cubic Laves phase LaNi2, r2SCAN lattice parameters and atomic positions | r2SCAN+SOC + Boltzmann transport with a constant mean free path (remark: the same calculation in r2SCAN missed its lab check) | weak-field ordinary Hall coefficient at 295 K 2.80 ×10⁻¹⁰ m³/C
fcc iridium (space group Fm-3m), migration of the Ti_Ir–V_Ir pair, path: the lowest for long-range travel | RPBE (remark: a rival form or path lies close; the same calculation in PBEsol missed its lab check) | migration volume (positive if pressure raises the barrier) 3.6 Å3 | biaxial strain sensitivity of the activation energy for migration, (111) plane, tension positive, signed minimum over orientations -148 meV/% | strain derivative of the migration barrier for biaxial strain in the (111) plane (tensile positive), maximum over orientations -77 meV/% | smallest signed change in migration barrier per unit tensile strain over all orientations, uniaxial stress along [100] -176 meV/% | upper limit over orientations of the slope of hopping barrier versus tensile strain, uniaxial loading along [100] 57 meV/%
intact Zn–O bond close to the interface between amorphous SiO2 and the amorphous InGaZnO4 beneath it (model 2), 0.1 Å into the amorphous SiO2 from interface 1, total charge 0, reaction: Zn-O + HF → Zn-F + H-O | HSE06 + transition-state theory with a kT/h prefactor (remark: one path at one site in one model; an end point may not be fully relaxed; may include a change elsewhere in the stack; not checked against measurements) | base-10 logarithm of the zero-point-corrected forward rate in s⁻¹ at 125 °C 6.1 | base-10 logarithm of the zero-point-corrected forward rate in s⁻¹ at 400 °C 9.1 | log10 kr (s⁻¹, ZPE-corrected, T = 125 °C) 0.8 | log10 kr (s⁻¹, ZPE-corrected, T = 400 °C) 6.0
Hf0.5Zr0.5O2 (polar orthorhombic, Pca2_1) co-doped with Y on 3.12% and Sc on 3.12% of cation sites, with charge-compensating vacancies on 1.56% of the O sublattice, zero stress, single Hf15Zr15YScO63 SQS, single domain, axis 1 ∥ long axis, axis 3 ∥ P (fluorite reference) | DFT-PBEsol (remark: not checked against measurements) | stress-form piezoelectric constant (e33) -1.27 C/m² | stress-form piezoelectric constant (e31) -1.27 C/m² | stress-form piezoelectric constant (e32) -1.40 C/m² | stress-form piezoelectric constant (e15) -0.19 C/m² | stress-form piezoelectric constant (e24) 0.71 C/m²
bare Mo(110), F atom (in F3Si; bonded to Si) of reacted SiF4 (split into F3Si (on Mo) and F (on Mo)), coverage 0.89 per nm² | r2SCAN on r2SCAN+rVV10 geometries (remark: other products may be lower) | ground-state Bader charge of F -0.84 e | Bader charge of F with the core hole (hole charge included) -0.06 e | Bader electrons gained by the adsorbate upon core-hole creation (overestimates the charge transfer) 0.63
amorphous Al2O3 on an amorphous In3GaZn2O8 substrate, In atom (bonded to 4 O at 2.04 to 2.12 Å; 3.6 Å from the defect's centre; 4.9 Å into the amorphous In3GaZn2O8 from the interface) at an O vacancy with added 2 H (charge +3; spin moment 1 μB; 1.9 Å into the amorphous In3GaZn2O8 from the interface) in a stack | HSE06 ΔSCF (remark: atoms' shifts narrowly missed their lab check; one small model of the interface; the mean of any spin-split line; includes a wider rearrangement of the stack; the passivant doesn't stay bonded at the defect) | In 3d BE shift (reference: mean peak position inside the amorphous In3GaZn2O8, defect absent) 1.24 eV
Ta2Si (ditantalum silicide) (space group I4/mcm), substitutional C (C_Ta) in the off-centre configuration | r2SCAN + defect scattering theory (remark: not checked against measurements; spin-orbit coupling would change it) | orientationally averaged specific residual resistivity (dilute limit) 65.3 μΩ cm per at.% | specific residual resistivity along the a axis (dilute limit) 74.1 μΩ cm per at.% | specific residual resistivity along the c axis (dilute limit) 47.8 μΩ cm per at.%
clean RuAl(110) slab, surface Ru atom (bonded to 6 Al and 4 Ru, and to Si of the adsorbate; 0.1 Å below the adsorbate-free surface's top heavy atom) beside intact adsorbed SiF4, adsorbate coverage of 1.00 per nm² | PBEsol ΔSCF on r2SCAN+rVV10 geometries (remark: its lab check passed, but had no case like this; partly dissociated, with a bond stretched by over 18%; its calibration, in a metal, may not carry over; at best metastable, as a reacted form is lower) | Ru 3d5/2 core-electron binding energy (CEBE) from EF on a scale anchored to one measured line 278.76 eV
scission of surface-bound NH2NH into surface-bound NH2 and NH on Cu(111) | rev-vdW-DF2 | transition-state N–N bond length for the bond being broken 2.09 angstrom | abs(ν_imag) at the TS, rigid slab 419 1/cm | total net Bader charge of the adsorbed species in the TS geometry -0.71 e | ΔE_ZPE‡ for the forward reaction -0.15 eV
L21 Pd2ZrAl | DFT-r2SCAN (remark: not checked against measurements; the lattice has imaginary phonons at 295 K in one or more functionals) | Zr s-state weight in the summed PDOS at EF 1 % | percentage Zr d character of the projected density of states at the Fermi level 41 % | Al s-state weight in the summed PDOS at EF 1 % | Al p contribution to the projected density of states at the Fermi level 18 % | Pd s-state weight in the summed PDOS at EF 4 % | Pd p contribution to the projected density of states at the Fermi level 2 %
Mg-Zr co-doped wurtzite AlN with 8.33% Mg and 8.33% Zr on the cation sites, (0001) thin film under +3% biaxial strain, one quasirandom Al40Mg4Zr4N48 supercell | r2SCAN+rVV10 (remark: not checked against measurements) | lattice parameter a 3.269 angstrom | cell parameter c 4.874 angstrom
Ca-Zr co-doped wurtzite GaN with 16.7% Ca and 16.7% Zr on the cation sites, unstressed single-domain crystal, disorder represented by a single Ga32Ca8Zr8N48 quasirandom cell | DFT-HSE06 (remark: not checked against measurements) | stress-form piezoelectric constant (e33) 1.34 C/m² | stress-form piezoelectric constant (e31) -0.60 C/m² | stress-form piezoelectric constant (e15) -0.28 C/m² | effective e31 of a clamped film -1.27 C/m²
gas-phase ion-pair formation e⁻ + YEtCl2 → YEtCl⁺ (rearranged) + Cl⁻ + e⁻ | ωB97M-V//ωB97X-D3(BJ) (remark: not checked against measurements) | thermodynamic threshold energy at 0 K 7.68 eV
H-covered Si(001)-2×1 with unrebonded SB steps, reaction H* + H* → H2(g) (recombinative desorption) at two neighbouring atoms of a step's edge (Ge-H and Ge-H), 4.73 nm² cell | r2SCAN+rVV10 (remark: this method missed its lab check on barriers; a spin crossing wasn't calculated; a state with two lone dangling bonds may have a lower, spin-polarized form; includes a rearrangement after desorption) | effective energy barrier including the desorption step (largest climb from any state to any later state) 1.90 eV
BAs (boron monoarsenide) (space group F-43m), intrinsic SF on (111), εzz = +3% (z ∥ plane normal), enthalpy at the corresponding fixed σzz | DFT-r2SCAN (remark: not checked against measurements) | planar fault energy 20.0 mJ/m²
H2O adsorbed on Al/Rh-terminated RhAl(110) | rev-vdW-DF2 (remark: this method missed its lab check) | adsorption energy ΔE_ads (exothermic negative) -0.53 eV
B32 LiGa, r2SCAN lattice parameters and atomic positions | r2SCAN+SOC | average carrier speed at the Fermi level 6.70 ×10⁵ m/s
TaCl5* + SiH3* -> TaCl4* + SiH3Cl* on Si-terminated TaSi2 (10-12) | RPBE//rev-vdW-DF2 (remark: the barrier may be far too high, as the path may not begin at the reactant's lowest pose; further bonds break past the saddle) | activation barrier from reactants adsorbed at infinite separation 1.15 eV
InGaZnO4 (indium gallium zinc oxide) (space group P2/m), complex of a Li atom occupying a Zn lattice site and an In monovacancy, ordered-cation cell, In site, coordination number 6 (O), d_avg = 2.19 Å, M = 2 μB (q = 0), M = 1 μB (q = -1) | HISS + one-dimensional multiphonon theory with HSE06 coupling (remark: the same atoms are lower as another defect; from an extrapolated curve; near or past the s-wave limit, so it only shows fast capture; such values missed their lab check badly, and real capture can be far faster) | direct multiphonon-emission cross section for valence-band hole capture at 300 K, q = -1 8.7e-14 cm²
bare AlN(10-10), Cl atom (in Cl3Si; bonded to Si, and to Al of the surface) of reacted SiCl4 (split into Cl3Si (on Al and N) and Cl (on Al)), coverage 1.08 per nm² | HSE06 ΔSCF on r2SCAN+rVV10 geometries (remark: its lab check passed, but had no case like this; other products may be lower) | Cl 2p3/2 binding energy (referenced to the vacuum level of the adsorbate-free surface, calibrated to one measured line) 205.45 eV
Si27C18O45H54 model of porous organosilicate glass (SiCOH) with two methyls for every three silicon atoms, reaction Si-O + HF → Si-F + H-O of one molecule with one Si-O bond, at one 1.63 Å bond picked for a low product, with the attacked Si bonded to 3 O and 1 C, and the leaving O to 2 Si at an angle of 138° to the bond, before the molecule comes | r2SCAN+rVV10 (remark: the glass is a bond-switching model) | net charge on the attacked Si by Bader partitioning 3.16 e | QTAIM charge of the leaving O atom -1.64 e
anatase (titanium(IV) oxide), Ni in an interstitial position | r2SCAN with HSE06 band edges (remark: a further charge may be stable; a lower state may be missing) | most positive stable charge state 4 e | q_min (lowest stable charge state) 0.00 e
wet-etch step in which aqueous F⁻ breaks the Si-O bond of the SiO2 cluster model SiF3-OSi(OH)F2, extra explicit waters: 3, etchant: 1 M, mechanism: associative, path: alternative to the lowest found | PBE0-D3(BJ)/SMD//B3LYP-D4 (remark: this method missed its lab check; rough, as a constrained structure stands in for a saddle; the vibrations don't confirm a saddle) | Δ‡G at 25 °C (greatest increase from the reactants or any preceding local minimum) 48.3 kJ/mol
ZrCl4 adsorbed on Si-terminated ZrSi2(021) (axes c < a < b) | optB88-vdW//rev-vdW-DF2 (remark: the same calculation in rev-vdW-DF2 missed its lab check on binding energies) | harmonic Gibbs free energy of adsorption at 10 Pa and 200 °C -0.23 eV | harmonic Gibbs free energy of adsorption at 10 Pa and 300 °C 0.04 eV | harmonic Gibbs free energy of adsorption at 10 Pa and 400 °C 0.31 eV
a-HfO2 with an OH site density of 6.7 sites/nm², reaction [C4H9O3P]H* + Hf(OtBu)4 → [C4H9O3P]Hf(OtBu)3* + tBuOH (Hf(OtBu)4 = tetrakis(tert-butoxo)hafnium) at a full inhibitor layer of butylphosphonic acid (bound by BuPO3H2 + OH* → PC4H10O3* + H2O; 3.3 per nm²), less one molecule per cell,, 1.19 nm² supercell | ωB97M-V//r2SCAN+rVV10 (remark: not checked against measurements; one patch of a glass that a learned potential made) | transition-state energy relative to the separated reactants -0.71 eV
gaseous HBr, name: hydrogen bromide | ωB97M-V//ωB97X-D3(BJ) | vertical ionization energy 11.49 eV
a-Ta2O5 with an OH site density of 4.7 sites/nm², tetrakis(dimethylamido)hafnium adsorbed on a full inhibitor layer of acetylacetone (enol) (bound by Hacac + OH* → C5H7O2* + H2O; 3.1 per nm²), less one molecule per cell,, 1.27 nm² supercell | r2SCAN+rVV10 (remark: one patch of a glass that a learned potential made; the slab has a lower form) | minimum interatomic distance between Hf of the adsorbed molecule and O of the substrate surface 2.57 angstrom | Hf height of the precursor above the pristine layer's top heavy atom -1.3 angstrom | net Bader charge of the adsorbed molecule 0.03 e
amorphous In-Ga-Zn oxide (In:Ga:Zn = 1:1:4), O atom (of a hydroxyl; neighbours Zn at 1.96 Å (which has 4 O), Zn at 2.01 Å (4 O), In at 2.36 Å (5 O); H at 0.980 Å; 0.98 Å from the defect) at interstitial H (charge +1; as a hydroxyl; nearest metals Zn at 2.3 Å, Zn at 2.4 Å, Zn at 2.5 Å, Zn at 2.6 Å and In at 2.7 Å), 1 eV broadening, energy scale calibrated to ZnO's measured peak | r2SCAN with half a core hole (remark: not checked against measurements; a learned potential made the glass) | σ_peak (O K-edge absorption, 1st of 2 peaks) 1.67 Mb | σ_abs at O K-edge peak 2 of 2 0.55 Mb
polar orthorhombic (Pca21) HfO2 with In on 6.25% of the cation sites and compensating vacancies on 1.56% of the O sites, single-domain (111) epitaxial film at -2% in-plane biaxial strain, single Hf30In2O63 SQS, 1 ∥ long axis, 3 ∥ polarization defined relative to the fluorite phase | r2SCAN+rVV10 | clamped-ion term e33^(0) 0.58 C/m² | e33 (internal-strain contribution) -2.09 C/m² | clamped-ion C33 474 GPa
InAs:Bi (F-43m, N_Bi = 2.8×10²⁰ cm⁻³, 1.56% of As sites), periodic dopant array, charge state q = 0, cell fixed to the undoped r2SCAN+rVV10 lattice, no SOC | DFT-r2SCAN (remark: not checked against measurements) | dopant-induced VB edge shift (host-core reference) 0.038 eV | Bloch character retained by the valence band edge 95 % | proportion of the VBM wavefunction residing on Bi 4.4 % | CBM shift upon doping, with host-core alignment 0.011 eV | retained spectral weight at the conduction band minimum (CBM) 99 % | Bi contribution to the conduction band minimum 0.5 %
AlMe3 adsorbed on amorphous Si3N4 with 4.3 F and 4.3 NH per nm², molecularly adsorbed at 0.86 per nm² | RPA@PBEsol//r2SCAN+rVV10 (remark: not checked against measurements; one small patch, and a learned potential made the glass; counts from the monomer, though the vapour can be largely dimers; the surface is metastable, as it has a lower form) | adsorbate binding energy Eb (more negative = stronger binding) -0.88 eV
abstraction WF6(g) + SiH3(g) → WF5(g) + SiH3F(g) | CCSD(T)//ωB97X-D3(BJ) (remark: the same calculation in ωB97M-V missed its lab check on activation energies; strong spin-orbit coupling is left out; its basis overbinds saddles with such heavy atoms, so the barrier is probably too low) | activation enthalpy ΔH‡ at 298 K for the doublet pathway from isolated reactants 35.0 kJ/mol